Formula  Symmetry  Functional  Result
C12H8Cl2N4Ni  P21/c  r²SCAN+rVV10  electron m* at 3° relative to the a axis 1.9 m₀; effective mass of electrons at an angle of 3° to the normal of the ab plane 6.4 m₀; electron effective mass me* along the b direction 18 m₀
potassium lead vanadium oxide (KPbVO₅)  C2/c, #15  DFT-r2SCAN  electron mass parallel to the c-axis 0.55 m₀; electron effective mass me* along the b direction 1.1 m₀; conduction-band effective mass along the bc-plane normal 2.5 m₀
cesium promethium bismuth telluride (Cs₃PmBi₂Te₆)  C2/m, #12  r²SCAN+rVV10  electron m* at 2° relative to the a axis 0.32 m₀; electron effective mass me* along the b direction 0.38 m₀; effective mass of electrons at an angle of 2° to the normal of the ab plane 4.4 m₀
Ag2Ga2Te3Se  C2  r²SCAN+rVV10  electron m* at 10° relative to the a axis 0.087 m₀; effective mass of electrons at an angle of 10° to the normal of the ab plane 0.099 m₀; electron effective mass me* along the b direction 0.11 m₀
lithium copper zirconium sulfide (LiCuZrS₃)  P2₁/m, #11  DFT-r2SCAN  electron m* at 14° relative to the a axis 0.44 m₀; electron effective mass me* along the b direction 0.46 m₀; effective mass of electrons at an angle of 14° to the normal of the ab plane 1.5 m₀
RbBe2(BO3)F2  R-3c  DFT-r2SCAN  ab-plane effective electron mass 0.61 m₀; electron mass parallel to the c-axis 0.48 m₀
YVSeS₃  P1̄, #2  r²SCAN+rVV10  electron effective mass me* along the b direction 1.2 m₀; electron effective mass at 2° from the normal to the bc plane 2.6 m₀; out-of-plane (⊥ ab) electron effective mass m* 39 m₀
zirconium titanium rhodium antimonide (ZrTiRh₂Sb₂)  Pm, #6  DFT-r2SCAN  out-of-plane (⊥ ab) electron effective mass m* 0.55 m₀; electron effective mass me* along the b direction 0.94 m₀; electron m* (∥ a) 0.99 m₀
calcium manganese oxide (Ca₃Mn₂O₇)  Cmcm, #63  r²SCAN+U  electron effective mass me* along the b direction 0.34 m₀; electron mass parallel to the c-axis 0.41 m₀
Fe₇(AsO₄)₆  P1̄, #2  r²SCAN+U  electron mass parallel to the c-axis 30 m₀
sodium azide (NaN₃)  C2/m, #12  DFT-r2SCAN  effective mass of electrons at an angle of 2° to the normal of the ab plane 0.50 m₀; electron m* at 2° relative to the a axis 2.2 m₀; electron effective mass me* along the b direction 2.6 m₀
C₃H₆N₈  P1̄, #2  r²SCAN+rVV10  effective mass of electrons at an angle of 13° to the normal of the ab plane 7.3 m₀; electron effective mass me* at 2° to [11̄0] 9.9 m₀; electron effective mass me* at 14° to [110] 21 m₀
TlIn₂Br₂Cl  I4/mmm, #139  r²SCAN+rVV10  ab-plane effective electron mass 0.32 m₀; electron mass parallel to the c-axis 0.31 m₀
CsRuCl6  R-3m  r²SCAN+rVV10  ab-plane effective electron mass 36 m₀
Li₄CrSiO₆  C2, #5  r²SCAN+U  electron effective mass at 6° from the normal to the bc plane 3.8 m₀; me* (6° from [001]) 12 m₀; electron effective mass me* along the b direction 14 m₀
rubidium lithium silver bromide (RbLiAg₂Br₄)  I222, #23  r²SCAN+rVV10  electron m* (∥ a) 0.33 m₀; electron effective mass me* along the b direction 0.41 m₀; electron mass parallel to the c-axis 0.69 m₀